Calculated properties

At the r2SCAN with spin–orbit coupling level, AsCrNi (space group Pnma, No. 62) shows a magnetic anisotropy constant of 0.14 MJ/m³, a magnetic anisotropy energy of 0.036 meV per magnetic atom, a magnetic anisotropy field of 0.40 T, a magnetic hardness parameter of 0.48 and a bound on the energy product of 155 kJ/m³.
According to r2SCAN with spin–orbit coupling, AgFe2Sc6 (space group Immm, No. 71) has a magnetic anisotropy constant of 0.0058 MJ/m³ and a magnetic anisotropy energy of 0.0033 meV per magnetic atom.
According to r2SCAN with spin–orbit coupling, CoPd2Ti3 (space group P4/mmm, No. 123) has a magnetic anisotropy constant of -0.17 MJ/m³ and a magnetic anisotropy energy of -0.046 meV per magnetic atom.
According to r2SCAN with spin–orbit coupling, Co8Sc (space group I4/mmm, No. 139) has a magnetic anisotropy constant of -0.24 MJ/m³ and a magnetic anisotropy energy of -0.019 meV per magnetic atom.